DFT results

With HSE06, we obtain for B2TeF6 in C2 a computed band gap of 2.03 eV.
With HSE06, we obtain for cubic TiAlAcSrO6 in F-43m a bulk modulus in HSE06 of 196 GPa, a shear modulus in HSE06 of 123 GPa and a Young's modulus in HSE06 of 306 GPa.
With r²SCAN, we obtain for rhombohedral Hf3ScC4 in R-3m a bulk modulus of 218 GPa.
Calculations on a (010)-oriented monoclinic NbK5O5 surface in C2/c with r²SCAN yield an ionization energy of 2.57 eV.
With r2SCAN+rVV10, we obtain for trigonal Nb3KCl8 in P3m1 a volume of 25.8 Å³ per atom.
With r2SCAN+rVV10, we obtain for Co3FeNb2O9 in P-3 a magnetic moment of 0.07 μB per atom.
With HSE06+D3, we obtain for triclinic Au4BiSb4P7F48 in P1 a magnetic moment of 0.00 μB per atom.
With r2SCAN+rVV10, we obtain for the (001) surface of NiIn4 in Cmce (no spin) a work function of 4.00 eV.